Crystal	Case	Method	Remark	EA [eV]
indium gallium selenide InGaSe2	two-dimensional crystal, -0.75% biaxial strain in its plane	rev-vdW-DF2	doubtful	4.74